Calculated properties

- O8 Pb1 Si1 Zr2 (space group I-4m2): GGA-PBEsol (remark: doubtful: the cell and its end members may not have kept one structure) formation energy referenced to the I41/amd phases of ZrSiO4 and ZrPbO4 62.70 meV/atom